{"compound": "gas-phase reaction SnMe3(OiPr) → SnMe3 + OiPr", "method": "a collision-limit estimate on PBE0-D3(BJ)", "remark": "not checked against measurements", "log10(k∞,max/s⁻¹) at 200 °C": -17.4, "log10(k∞,max/s⁻¹) at 300 °C": -11.0, "log10(k∞,max/s⁻¹) at 400 °C": -6.5}
{"compound": "wz-AlN with a cation-site In concentration of 33.3%", "system": "film orientation (0001), biaxial strain -1%, one Al32In16N48 SQS, switching path: uniform, via layered hexagonal", "method": "r2SCAN", "remark": "not checked against measurements", "ferroelectric switching barrier [meV per formula unit]": 583.1, "energy offset of the reversed-polarization state from the starting state, without dopant migration [meV per formula unit]": -0.2, "Ps along c (ΔP/2) [μC/cm2]": 129.8}
{"compound": "single Ir adatom on a pseudomorphic Pt bilayer on Ir(111)", "method": "transition-state theory on PBEsol with r2SCAN+rVV10's prefactor", "remark": "not checked against measurements; functionals disagree on its spin; the added element's arrangement is assumed", "hop frequency per pathway in the easiest direction at 25 °C [s⁻¹]": 1.1e+08, "hop frequency per pathway in the easiest direction at 100 °C [s⁻¹]": 7.4e+08, "hop frequency per pathway in the easiest direction at 250 °C [s⁻¹]": 6.5e+09, "hop frequency per pathway in the easiest direction at 400 °C [s⁻¹]": 2.1e+10}
{"compound": "bare Co(0001) surface", "system": "(cyclopentadienyl)tris(dimethylamido)hafnium adsorbed, 0.84 nm² periodic slab model", "method": "r2SCAN+rVV10", "remark": "crowded by its periodic images", "E_ads of the molecule (negative = bound) [eV]": -2.06}
{"compound": "gaseous TaCl2", "system": "name: tantalum dichloride", "method": "ωB97X-D3(BJ)", "remark": "a ground state's spin is unsure", "centre-to-ligand Ta–Cl distance [Å]": 2.297, "∠Cl–Ta–Cl [deg]": 180}
{"compound": "free-standing (100) slab of polar orthorhombic (Pca21) HfO2 with 4 cation layers", "system": "polar axis along c, 2 H2O adsorbed on each surface per 25 Å² cell", "method": "r2SCAN+rVV10", "remark": "not checked against measurements", "CN_eff (cation layer 1 from the surface, two-face average)": 6.9, "CN_eff (cation layer 2 from the surface, two-face average)": 6.9}
{"compound": "cadmoselite (CdSe)", "system": "point defect Co_i", "method": "DD-RSH-CAM", "remark": "a lower state may be missing; this method missed its lab check on levels", "zero-phonon line for hole capture in charge state +1 [eV]": 1.92, "dFC (hole capture, initial charge state +1) [eV]": 0.61, "PL band maximum ħω_max for radiative capture of a VBM hole in charge state +1 [eV]": 1.32, "free-to-bound emission linewidth at 300 K (hole capture in charge state +1) [eV]": 0.42}
{"compound": "the aqueous equilibrium [Fe(H2O)6]²⁺ + C2H4O7P2⁴⁻ ⇌ [Fe(C2H4O7P2)(H2O)4]²⁻ + 2 H2O", "system": "ligand, in any protonation state: 1-hydroxyethane-1,1-diphosphonate", "method": "r2SCAN-D4/SMD//B3LYP-D4 with 12 explicit outer waters", "remark": "the same calculation in ωB97M-V/SMD missed its lab check; the method's mean absolute error on like measurements is 1.9 log units", "base-10 logarithm of the binding constant K at 25 °C": 16.0}
{"compound": "L12 Ni3Ge", "system": "geometry optimized at the r²SCAN level", "method": "r2SCAN + Boltzmann transport with a constant relaxation time", "remark": "this method missed its lab check on Hall coefficients for a constant mean free path; the mean Hall coefficient's sign depends on the scattering that is assumed", "ordinary Hall coefficient R0 in the weak-field limit at 295 K (negative for electron-like carriers) [×10⁻¹⁰ m³/C]": -8.86}
{"compound": "RP-type layered perovskite Sr3Ti2O7", "system": "biaxially strained (001) film, ε = 0%, space group I4/mmm", "method": "PBEsol", "remark": "not checked against measurements", "wavenumber of the lowest-lying optic mode at the Brillouin-zone centre (24-atom cell, no LO–TO splitting) [cm^-1]": 51, "frequency of the hardest optical Γ mode in the 24-atom cell with no LO-TO correction [cm^-1]": 814}
{"compound": "Ge-I", "system": "point defect La_Ge", "method": "DD-RSH-CAM", "d_min(La–Ge), q = +1 [Å]": 2.82, "magnitude of the La displacement from its lattice site for defect charge +1 [Å]": 1.32, "d_min(La–Ge), q = -1 [Å]": 2.84, "magnitude of the La displacement from its lattice site for defect charge -1 [Å]": 1.29}
{"compound": "oxygen vacancy in amorphous In–Ga–O (In:Ga = 1:1)", "system": "average for O sites with 4 In nearest neighbors", "method": "r2SCAN", "remark": "a learned potential made the glass; not checked against measurements", "energy relative to the average O site, charge +2 [eV]": -0.09}
{"compound": "the reaction Ru(EtCp)(dmpd)* → Ru(EtCp)* + dmpd* on Ru(0001) precovered with 10.1 H per nm²", "system": "1.59 nm² cell, dmpd: 2,4-dimethylpentadienyl", "method": "RPBE//rev-vdW-DF2", "remark": "the search may have missed a lower arrangement of the layer; only an estimate, as no saddle converged; further bonds break past the saddle; the reactant is unbound in this method, so this means little", "forward activation barrier from the adsorbed reactant [eV]": 1.26}
{"compound": "H2O on the chlorinated rutile TiO2(110) surface carrying 2.6 terminal and 2.6 bridging Cl atoms per nm²", "system": "intact molecule, surface coverage 0.87 nm^-2", "method": "r2SCAN+rVV10", "Q_Bader(adsorbate), net [e]": 0.05, "adsorption-induced vacuum level shift [eV]": -0.18}
{"compound": "SiO2 on Si(001) under 1.5% biaxial compression", "system": "O atom (bonded to 2 Si at 1.61 to 1.68 Å with an angle of 131°; 3.1 Å from the defect's centre; 1.5 Å into the amorphous SiO2 from the interface) at a Si dangling bond (backed by three Si, a centre of the Pb family) (charge -1; 0.7 Å into the Si from the interface) in a stack", "method": "HSE06", "remark": "one small model of the interface", "ground-state O partial charge from intrinsic atomic orbitals [e]": -0.91}
{"compound": "AlH2(CH2CHCH2)* → AlH2* + CH2CHCH2* on Al/Ni-terminated NiAl(110)", "method": "r2SCAN+rVV10//rev-vdW-DF2", "remark": "the same calculation in rev-vdW-DF2 missed its lab check", "forward activation barrier from the adsorbed reactant [eV]": 0.49, "ETS relative to the gas-phase reactant [eV]": -1.95}
{"compound": "the gas-phase dissociation CHF2O⁻ → COF2⁻ + H", "system": "parent molecule: difluoromethoxy radical", "method": "ωB97M-V//ωB97X-D3(BJ)", "remark": "not checked against measurements", "E_diss at 0 K [eV]": 3.88}
{"compound": "amorphous indium gallium zinc oxide with an atomic ratio of In:Ga:Zn = 4:1:1", "system": "O atom (neighbours Ga at 1.81 Å (which has 4 O), In at 2.13 Å (6 O), In at 2.18 Å (4 O); 2.62 Å from the defect) at an O vacancy holding one H (charge +1; as H on metal; the missing O was bonded to 3 In and 1 Ga; nearest metals In at 2.1 Å, Ga at 2.2 Å, In at 2.3 Å, In at 2.7 Å and Zn at 3.0 Å)", "method": "r2SCAN ΔSCF", "remark": "not checked against measurements; a learned potential made the glass; without the cell's charged background, about 0.2 eV higher per unit of positive charge", "XPS chemical shift ΔEb of the O 1s level relative to its mean in the defect-free film [eV]": 0.06}
{"compound": "wz-Al0.75Sc0.25N with a cation-site Y concentration of 8.33%", "system": "(0001)-oriented film at +2% biaxial strain, single Al32Sc12Y4N48 special quasirandom structure", "method": "r2SCAN+rVV10", "effective number of nearest neighbors of Al": 3.9, "d_mean(Al), bond length [Å]": 1.924, "effective number of nearest neighbors of Y": 4.2, "d_mean(Y), bond length [Å]": 2.229, "effective number of nearest neighbors of Sc": 4.1, "d_mean(Sc), bond length [Å]": 2.107}
{"compound": "SiO2 (amorphous) on Ga2O3(-201) (β phase)", "system": "O atom (bonded to 2 Si at 1.60 to 1.61 Å with an angle of 139°; 5.6 Å into the amorphous SiO2 from the interface) in a stack", "method": "r2SCAN ΔSCF on HSE06 geometries", "remark": "atoms' shifts narrowly missed their lab check; one small model of the interface; includes this model's interface dipole", "O 1s XPS chemical shift from the mean line in the interior of the β-Ga2O3 layer [eV]": 1.47}
{"compound": "bismuth adatom on a free-standing trigonal-prismatic (2H) MoSe2 monolayer", "method": "r2SCAN+rVV10", "remark": "not checked against measurements", "charge-neutral formation energy relative to the elemental solid of Bi [eV]": 2.21}
{"compound": "InGaZnO4", "space_group": "P2/m", "system": "interstitial N, Ga and Zn ordered in rows, charge +1, spin 1, about Cs symmetry, nucleus: O with 1 Ga at 1.93 Å and 3 In at 2.19 to 2.23 Å, 2.66 Å from the atom with the most spin", "method": "HSE06", "remark": "this charge is never the stable one", "p-orbital spin population in the atom's PAW sphere [electrons]": 0.031}
{"compound": "gas-phase reaction Si2HCl5⁻ → SiCl3SiHCl⁻ + Cl", "system": "parent molecule: pentachlorodisilane", "method": "ωB97M-V//ωB97X-D3(BJ)", "remark": "not checked against measurements", "E_diss at 0 K [eV]": 2.72}
{"compound": "fluorite-type CoSi2", "system": "point defect Rh_Co", "method": "r2SCAN", "remark": "not checked against measurements", "isotropic elastic dipole (positive for lattice expansion) [eV]": 8.5}
{"compound": "amorphous HfAl2O5 with one added Cu atom", "system": "total charge +2, EF halfway between the band edges, sample mean over cells with the metal at each cell's lowest-energy site", "method": "r2SCAN", "remark": "not checked against measurements; a learned potential made the glass; the glass settled further in some cells", "solution energy with bulk copper as the reference state [eV]": 1.76, "solution energy (atomic Cu reference) [eV]": -2.14}
{"compound": "interstitial H near the interface of h-BN on monolayer MoS2", "system": "3.6 Å into the h-BN from interface 2, bonded to 1 N at charge +1, bonded to 2 B at charge -1", "method": "HSE06+D3(BJ)", "remark": "one site in one model; a metastable level; not converged with the cell's size; this method missed its lab check; includes rebonding", "vertical level above valence band of monolayer MoS2 (charge -1 to 0) [eV]": 0.92, "E(q = 0, geometry of q = -1) − E(q = 0, relaxed geometry) [eV]": 0.92, "1D configuration coordinate offset ΔQ, charge states 0/-1 [amu^½ Å]": 65.2}
{"compound": "gaseous Ir(NH2)3", "system": "name: triamidoiridium", "method": "ωB97X-D3(BJ)", "vibrational zero-point energy [eV]": 2.172}
{"compound": "the aqueous oxidation of the Ge-Si bond of Ge(SiH3)(OH)2-SiH3 (a cluster model of SiGe) by H2O2 with HF", "system": "3 further explicit waters, etchant at 1 mol/L, its parts already together, multistep oxidation", "method": "PBE0-D3(BJ)/SMD//B3LYP-D4", "remark": "this method missed its lab check", "free energy of the pre-reaction complex with respect to the isolated reactants at 25 °C [kJ/mol]": 9.8, "Gibbs free energy of the first transition state (Ge-F bond formation and 2 H transfers) relative to the separated reactants at 25 °C [kJ/mol]": 37.7, "free energy of intermediate 1 (adduct) at 25 °C with respect to the separated reactants [kJ/mol]": 37.9, "Gibbs energy of the second transition state relative to the separated reactants (Si-F forms and Ge-F breaks, 25 °C) [kJ/mol]": 55.1, "Gibbs energy of the second intermediate relative to the separated reactants (with the bond whole, 25 °C) [kJ/mol]": 40.5, "ΔG(isolated reactants → TS3) at 25 °C with Ge-Si bond breaking and H transfer in TS3 [kJ/mol]": 56.5}
{"compound": "amorphous indium gallium zinc oxide with an atomic ratio of In:Ga:Zn = 5:1:6", "system": "Zn atom (neighbours O at 1.94, 1.99 and 2.14 Å; H at 1.58 Å; nearest metal Zn at 2.77 Å; 1.58 Å from the defect) at an O vacancy holding one H (charge -1; as H on metal; the missing O was bonded to 2 In and 2 Zn; nearest metals Zn at 1.8 Å, In at 2.0 Å, Zn at 2.3 Å, In at 2.7 Å and In at 3.7 Å)", "method": "HSE06 ΔSCF on r2SCAN geometries", "remark": "not checked against measurements; a learned potential made the glass; it may ionize in a larger cell; metals trap two of the electrons, and in HSE06 such forms are almost never as stable as charge +1; without the cell's charged background, about 0.2 eV higher per unit of positive charge", "XPS chemical shift ΔEb of the Zn 2p level relative to its mean in the defect-free film [eV]": 0.03}
{"compound": "hydrogenated amorphous carbon (a-C:H) with 36% H (modelled as C96H54)", "system": "one H2 molecule, at one cell's bottleneck, in a ring of 26 C atoms, centred 1.43 Å from the nearest atom of the undisturbed glass, closest contact H to H 1.68 Å, at the transition state", "method": "r2SCAN+rVV10", "remark": "the glass is a bond-switching model", "harmonic wavenumber ν̃ of the highest-frequency guest mode in a rigid glass matrix [cm^-1]": 4380, "2nd highest harmonic frequency of the guest (host atoms fixed) [cm^-1]": 900, "harmonic vibrational frequency of the guest's 3rd highest mode with the glass atoms frozen [cm^-1]": 610, "4th highest harmonic eigenfrequency of the guest with the glass immobilised [cm^-1]": 570, "5th highest harmonic eigenfrequency of the guest with the glass immobilised [cm^-1]": 210}
{"compound": "one Fe atom on free-standing monolayer 1H-MoSe2 with one Se vacancy in the upper face", "system": "where it lands from above", "method": "r2SCAN+rVV10", "remark": "this method missed its lab check", "z − z_mid, with z_mid the mid-plane of the sheet [Å]": 1.72}
{"compound": "amorphous SiO2 with 4.1 OH/nm²", "system": "reaction O-H* + Mo(NMe2)4 → O-Mo(NMe2)3* + HNMe2 (Mo(NMe2)4 = tetrakis(dimethylamido)molybdenum) at a full inhibitor layer of acetic acid (bound by AcOH + OH* → C2H3O2* + H2O; 3.4 per nm²), 1.45 nm² periodic slab model", "method": "rev-vdW-DF2//r2SCAN+rVV10", "remark": "not checked against measurements; from a constrained structure, not a true saddle; one patch of a glass that a learned potential made; the slab has a lower form", "transition-state energy referenced to the reactants at infinite separation [eV]": 0.42, "activation barrier from the adsorbed state [eV]": 1.03}